Compound, Symmetry, Case, Theory, Remark, Result
triclinic C₁₂H₁₁Cl₃CoN₆, P-1, 0.5 GPa, RS-DDH, -, calculated Eg 4.94 eV
orthorhombic thiophosphoryl trifluoride, Pmn2₁, 8 GPa, GLLB-SC, doubtful, electron effective mass 0.85 mₑ
VNi2Si2, I4/mmm, -, HSE06, -, net magnetic moment μ 0.23 μ_B/atom
rhombohedral Pb₃CdSnTe₅, R3m, "R3m chemical order, 29% hetero-pairs", HSE06, -, calculated Eg 0.74 eV
monoclinic LiY₂RuO₆, C2/m, 5 GPa, r2SCAN, -, mean atomic volume 10.9 Å^3/atom
tetragonal Ba₂HfO₄, I4/mmm, -1% (110) biaxial strain, PBEsol, -, relative change in the (110) interplanar spacing 0.742 %
La2Ga2In2O, I4/mmm, -, SevenNet-l3i5 (machine-learned potential), -, lowest zone-centre optic mode frequency (negative when imaginary) -312.4 cm^-1
monoclinic C₂Cl₃N, P2₁/c, 1.5 GPa, HSE06+BSE, -, binding energy E_bind of the lowest momentum-direct exciton 1.829 eV; index of refraction at 589 nm (excitons included) 1.857
rhombohedral Ca₂PbBiO₆, R3, -, MVS, -, calculated Eg 0.00 eV
monoclinic ordered Ga₁.₅Al₀.₅NP, Pm, -, r²SCAN+D3(BJ), doubtful: it includes the strain energy of another functional's geometry, formation energy from the elements -0.54 eV atom⁻¹
orthorhombic dichromium boride, -, "+3.6% equibiaxial strain in (001), other strain components zero", HSE06, -, density of states N(E) averaged over approximately EF ± 0.4 eV 0.496 states/eV per atom; energy relative to the unstrained structure 54.75 meV/atom; mean in-plane stress σ∥ (positive = tensile) 24.80 GPa
tetragonal Na₃GaI₄, I4/mmm, -, r2SCAN, -, formation energy from the elements -1.30 eV atom⁻¹